Computed values

We ran LDA+SOC on ordered Sn₀.₂₅Si₀.₂₅Ge₀.₅ [P3m1, #156] (+3% uniaxial deformation along [112̄0], cell otherwise fixed) and found that its density of states within about 0.2 eV of the Fermi level is 0.071 states/eV per atom.
When HfSiCSn [P3m1, #156] is calculated with PBEsol (remark: doubtful: the cell's symmetry or starting geometry may have kept it from a lower structure), the density of states within about 0.2 eV of the Fermi level is 0.572 states/eV per atom.
When TiNbO₄ [Cmmm, #65] is calculated with optB88-vdW+U, the density of states within about 0.2 eV of the Fermi level is 0.560 states/eV per atom.
When ordered In₀.₅Ga₀.₅ [Aem2, #39] (+2.4% uniaxial deformation along [001], cell otherwise fixed) is calculated with PBE, the density of states within about 0.2 eV of the Fermi level is 0.254 states/eV per atom, the energy relative to the unstrained cell is 2.316 meV/atom and the uniaxial stress, positive in tension is 1.330 GPa.
We ran PBE on Au5Ag [P2/m] (+2.4% biaxial strain in the (001) plane) and found that its density of states within about 0.2 eV of the Fermi level is 0.259 states/eV per atom and its mean in-plane stress, positive in tension is 2.687 GPa.
When ordered W₀.₂₅Mo₀.₇₅N [P3̄m1, #164] is calculated with rSCAN, the density of states within about 0.2 eV of the Fermi level is 0.348 states/eV per atom.
We ran LAK on PdIr₃Si₂ [P3̄m1, #164] (P = 3 GPa) and found that its density of states within about 0.2 eV of the Fermi level is 0.558 states/eV per atom.
When SrInVO₄ [I4mm, #107] (using the SrInCrO₄ cell parameters) is calculated with r2SCAN, the density of states within about 0.2 eV of the Fermi level is 0.355 states/eV per atom.
We ran rSCAN on AuCuPb₄Sn₄ [C2, #5] and found that its density of states within about 0.2 eV of the Fermi level is 0.448 states/eV per atom.
When CoSi₂ [I4/mmm, #139] is calculated with WC, the density of states within about 0.2 eV of the Fermi level is 0.350 states/eV per atom and the mean Fermi velocity is 5.893 10⁵ m/s.
When PbAg₄Sb₂ [R3̄m, #166] is calculated with PBE, the density of states within about 0.2 eV of the Fermi level is 0.232 states/eV per atom.
When CoNi₃Ge₂Si₂ [Pm, #6] (-2.25% equibiaxial strain in (001), other strain components zero) is calculated with PBE, the density of states within about 0.2 eV of the Fermi level is 0.292 states/eV per atom, the energy relative to the unstrained cell is 16.33 meV/atom and the mean in-plane stress, positive in tension is -9.478 GPa.
We ran PBEsol on CoNiGeSi [Pm, #6] and found that its density of states within about 0.2 eV of the Fermi level is 0.362 states/eV per atom.
When B2 CdAg (using the MgAg cell parameters) is calculated with PBEsol, the density of states within about 0.2 eV of the Fermi level is 0.245 states/eV per atom.
When TaN [P6₃mc, #186] is calculated with BLYP, the density of states within about 0.2 eV of the Fermi level is 0.223 states/eV per atom and the mean Fermi velocity is 2.924 10⁵ m/s.
When ordered TiGe₀.₂₅Si₀.₇₅ [R3, #146] is calculated with PBE, the density of states within about 0.2 eV of the Fermi level is 0.746 states/eV per atom.